Simulation summary

* KPrSiSe₄ in #4: r2SCAN+rVV10 shifted to the HSE06 gap refractive index at 589 nm nearly normal to the ab plane 2.39, real part of the refractive index for E ∥ b at 589 nm 2.46, index of refraction at 589 nm along a principal axis tilted 7° from a 2.51